Calculated properties

At the GGA-PBEsol level, Be-substituted rocksalt MgO (4 Be_Mg per 16-f.u. cell) (one quasi-random cell, (001) film clamped to the lattice of TiN, space group P1, pseudocubic axes a ≤ b, single domain at 0 K and fixed strain) (remark: the same calculation in r2SCAN+rVV10 missed its lab check; r2SCAN+rVV10 misses the rise in permittivity seen in real (Be,Mg)O films) shows a minimum principal static relative permittivity of 9.30, a second-largest eigenvalue of the total (electronic + ionic) dielectric tensor of 9.78 and a maximum static dielectric eigenvalue ε_max of 11.9.
At the r2SCAN+rVV10 with PBEsol's Born charges and ε∞ level, perovskite (SrTiO3)_8 containing 2 substitutional Ba at Sr positions (one quasi-random cell, stress-free, space group Cm, pseudocubic axes a ≤ b ≤ c, single domain at 0 K and fixed strain) (remark: this method missed its lab check; a very soft mode makes the permittivity uncertain along one axis; the cell is polar, so this may be a frozen ferroelectric's response; omits the quantum motion that keeps real SrTiO3 non-polar) shows a minimum principal static relative permittivity of 101, a second-largest eigenvalue of the total (electronic + ionic) dielectric tensor of 189 and a maximum static dielectric eigenvalue ε_max of 810.
According to GGA-PBEsol, anatase-phase TiO2 with 2 Dy substituted for Ti and 1 O atom removed in a cell of 8 formula units (lowest-energy configuration in the search, zero-stress geometry, symmetry P1, a ≤ b along the parent anatase axes, single-domain crystal at constant strain, 0 K) (remark: the same calculation in r2SCAN+rVV10 missed its lab check; the anatase cell is probably only metastable; the anatase cell is partly reconstructed) has a minimum principal static relative permittivity of 16.7, a second-largest eigenvalue of the total (electronic + ionic) dielectric tensor of 21.0 and a maximum static dielectric eigenvalue ε_max of 27.5.
At the LDA level, Ruddlesden-Popper Ca2HfO4 (stress-free, space group Pbca, the ideal Ruddlesden-Popper cell's axes a ≤ b, single domain at 0 K and fixed strain) shows a minimum principal static relative permittivity of 14.2, a second-largest eigenvalue of the total (electronic + ionic) dielectric tensor of 19.2 and a maximum static dielectric eigenvalue ε_max of 20.2.
According to GGA-PBEsol, La-substituted rutile TiO2 (8-f.u. supercell, 2 La_Ti, 1 oxygen vacancy) (lowest-energy ordering identified, epitaxial (110) film strained biaxially by 0%, P1, parent rutile axes with a ≤ b, single-domain state at T = 0 K, strain held fixed) (remark: the same calculation in r2SCAN+rVV10 missed its lab check; the rutile cell is partly reconstructed; for one orientation of the dopants; undoped rutile TiO2 comes out much too soft) has a minimum principal static relative permittivity of 13.6, a second-largest eigenvalue of the total (electronic + ionic) dielectric tensor of 33.6 and a maximum static dielectric eigenvalue ε_max of 34.4.
At the r2SCAN+rVV10 with PBEsol's Born charges and ε∞ level, perovskite (BaTiO3)_8 containing 7 substitutional Ca at Ba positions (one quasi-random cell, stress-free, space group Pm, pseudocubic axes a ≤ b ≤ c, single domain at 0 K and fixed strain) (remark: this method missed its lab check; a very soft mode makes the permittivity uncertain along one axis; the cell is polar, so this may be a frozen ferroelectric's response) shows a minimum principal static relative permittivity of 43.5, a second-largest eigenvalue of the total (electronic + ionic) dielectric tensor of 101 and a maximum static dielectric eigenvalue ε_max of 219.
At the r2SCAN+rVV10 with PBEsol's Born charges and ε∞ level, the rutile phase of TiO2 ((110) film at +1% biaxial strain, space group Imma, the ideal rutile cell's axes a ≤ b, single domain at 0 K and fixed strain) (remark: this method missed its lab check; its symmetry isn't settled; undoped rutile TiO2 comes out much too soft) shows a minimum principal static relative permittivity of 177, a second-largest eigenvalue of the total (electronic + ionic) dielectric tensor of 213 and a maximum static dielectric eigenvalue ε_max of 640.
At the r2SCAN+rVV10 with PBEsol's Born charges and ε∞ level, La/F co-substituted anatase TiO2 with 1 La on the Ti sublattice and 1 F on the O sublattice per 8 f.u. (most stable configuration found, fully relaxed cell, monoclinic Cm, parent anatase axes with a ≤ b, monodomain, constant strain, T = 0 K) (remark: this method missed its lab check; a very soft mode makes the permittivity uncertain along one axis; functionals give different space groups; the cell is polar, so this may be a frozen ferroelectric's response) shows a minimum principal static relative permittivity of 26.1, a second-largest eigenvalue of the total (electronic + ionic) dielectric tensor of 35.5 and a maximum static dielectric eigenvalue ε_max of 177.
At the GGA-PBEsol level, rutile TiO2 with 2 Al for Ti and 1 O vacancy in 8 formula units (lowest arrangement found, (101) film at -2% biaxial strain, space group P1, the ideal rutile cell's axes, single domain at 0 K and fixed strain) (remark: the same calculation in r2SCAN+rVV10 missed its lab check; undoped rutile TiO2 comes out much too soft) shows a minimum principal static relative permittivity of 27.9, a second-largest eigenvalue of the total (electronic + ionic) dielectric tensor of 32.9 and a maximum static dielectric eigenvalue ε_max of 69.9.
According to r2SCAN+rVV10 with PBEsol's Born charges and ε∞, rutile TiO2 with 2 Ti replaced by La and 2 interstitial lithium in a supercell of 8 formula units (lowest arrangement found, stress-free, space group Ima2, the ideal rutile cell's axes a ≤ b, single domain at 0 K and fixed strain) (remark: this method missed its lab check; the cell is polar, so this may be a frozen ferroelectric's response; undoped rutile TiO2 comes out much too soft) has a minimum principal static relative permittivity of 20.8, a second-largest eigenvalue of the total (electronic + ionic) dielectric tensor of 25.6 and a maximum static dielectric eigenvalue ε_max of 43.7.
At the LDA level, rutile TiO2 with 4 Ga for Ti and 2 O vacancies in 8 formula units (lowest arrangement found, stress-free, space group P1, the ideal rutile cell's axes a ≤ b, single domain at 0 K and fixed strain) (remark: the same calculation in r2SCAN+rVV10 missed its lab check; the rutile cell is probably only metastable; undoped rutile TiO2 comes out much too soft) shows a minimum principal static relative permittivity of 21.3, a second-largest eigenvalue of the total (electronic + ionic) dielectric tensor of 25.8 and a maximum static dielectric eigenvalue ε_max of 36.2.
According to r2SCAN+rVV10 with PBEsol's Born charges and ε∞, Ruddlesden-Popper Sr2TiO4 with Ti-site Sn substitution (x = 2/4 per formula unit) (lowest arrangement found, stress-free, space group Cmmm, the ideal Ruddlesden-Popper cell's axes a ≤ b, single domain at 0 K and fixed strain) (remark: this method missed its lab check; its symmetry isn't settled) has a minimum principal static relative permittivity of 16.2, a second-largest eigenvalue of the total (electronic + ionic) dielectric tensor of 28.8 and a maximum static dielectric eigenvalue ε_max of 29.3.